CuNb2Sb3 (P-4m2) (-1.5% uniaxial strain along [001]) was studied in r²SCAN, where its softest optical mode frequency at q = 0 (negative if unstable) equals 91.31 cm-1.